Simulation summary

- CrTi2Zr2N5 in R3m, rhombohedral, neutral Ti on the Zr site (Ti_Zr) (site 2 of 2), 40-atom supercell, elemental reference states: DFT (PBEsol) energy of formation 0.0 eV
- IrBa2O6 in Fm-3m, cubic, neutral vacant Ba site (Va_Ba), 72-atom supercell, elemental reference states: PET-OMAD-S (machine-learned potential) energy of formation 8.3 eV
- BiAlSr2O6 in P2_1/c, monoclinic, neutral vacant O site (Va_O) (site 3 of 3), 40-atom supercell, elemental reference states: MACE-MPA-0 (machine-learned potential) energy of formation 1.5 eV
- ULi2N2 in P-3m1, trigonal, neutral Li on the U site (Li_U), 30-atom supercell, elemental reference states: DFT (r2SCAN) energy of formation 0.1 eV
- Cd4SnS4Se in Cm, neutral Cd vacancy (site 4 of 4), 30-atom cell, from the pure elements: MACE-MPA-0 (machine-learned potential) energy of formation 1.1 eV
- Cr2MoNbC2 in P4mm, tetragonal, neutral H interstitial (H_i), 24-atom supercell, elemental reference states: SCAN+rVV10 (remark: doubtful: it includes the strain energy of another functional's geometry) energy of formation 0.1 eV
- Pt3SrBa3 in R-3, rhombohedral, neutral vacant Sr site (Va_Sr), 28-atom supercell, elemental reference states: hybrid DFT (HSE06) (remark: doubtful: it includes the strain energy of another functional's geometry) energy of formation 2.0 eV
- Pd5Nb4 in I4/mmm, tetragonal, neutral vacant Pd site (Va_Pd) (next to 4 Nb and 8 Pd), Pd-rich limit, 27-atom supercell: r2SCAN-L (remark: doubtful: it includes the strain energy of another functional's geometry) energy of formation 1.8 eV
- AuAg in P-3m1, neutral Ag vacancy, 36-atom cell, Au-rich: PET-MAD-S 1.6 (machine-learned potential) energy of formation 0.8 eV
- ZnLaSi in I4_1md, tetragonal, neutral H interstitial (H_i), 30-atom supercell, elemental reference states: r2SCAN+D3(BJ) energy of formation -0.9 eV
- Na2H4AlO4Cl in P4/nmm, neutral Al-on-Na antisite, 48-atom cell, from the pure elements: DFT (PBEsol) (remark: doubtful: the cell's symmetry or starting geometry may have kept it from a lower structure) energy of formation 4.3 eV
- FeAcNaH6 in P3m1, trigonal, neutral vacant Ac site (Va_Ac), 54-atom supercell, elemental reference states: revTPSS (remark: doubtful: it includes the strain energy of another functional's geometry) energy of formation 5.6 eV